Simulation summary

r²SCAN+rVV10 gives the (010) surface plane of Cu2ZnSnTe3Se (space group #8) a surface energy of 0.51 J/m². DFT (r2SCAN) predicts that NbMo5Si2 (space group P-4m2) has an energy of formation of -0.38 eV per atom. G0W0 from r²SCAN predicts that Sr4ScAlO6Cl2 (space group #51) has a calculated band gap by G0W0 of 6.35 eV. DFT (r2SCAN) predicts that the (01-12) surface plane of W3Mo3Te8 (space group #148) (remark: on (01−12), next to Mo and Te) has an energy of H2's fragments side by side in r2SCAN of 0.17 eV. DFT (r2SCAN) predicts that CsLaIr4Ge2Si2 (space group #123) has an energy of formation of -0.75 eV per atom. DFT (r2SCAN) predicts that TiWC2 (space group #160) has a shear modulus of 240 GPa and a Young's modulus of 580 GPa. DFT (r2SCAN) predicts that Y3O2 (space group #194) has an energy of formation of -2.50 eV per atom. HSE06, as a correction to r²SCAN+rVV10 predicts that the (010) surface plane of Ga3AlO6 (space group #33) has an ionisation energy by HSE06 of 9.10 eV and an electron affinity by HSE06 of 4.26 eV.